First-principles data

MgTi5Al2 (Cmmm) was studied in DFT-PBEsol, where its volume equals 17 Å³/atom. ZrPt5As (P4/mmm) was studied in OFR2, where its volume equals 16 Å³/atom. Within DFT-r2SCAN, SrLiO2 (P4/mmm) is found to have a volume of 13 Å³/atom. Within MACE-MPA-0 (machine-learned potential), SrBi2Sc2O7 (R32) is found to have a volume of 20 Å³/atom. Within DFT-PBEsol, La5YAu4Hg2 (I4mm) is found to have a volume of 26 Å³/atom. Pd9AlIn2 (Immm) (+0.8% (001) biaxial strain) was studied in HSEsol, where its volume equals 15 Å³/atom. Within optB88-vdW, Pt3S2Se4 (P3m1) is found to have a volume of 21 Å³/atom. chalcopyrite magnesium silicon arsenide (I-42d) (-1.5% (001) biaxial strain) was studied in r2SCAN+D3(BJ), where its volume equals 23 Å³/atom.